First-principles data

Sc3N (space group I4/mmm) by DFT (r2SCAN) (remark: the magnetic order is undecided) → magnetic moment 0.43 μ_B/atom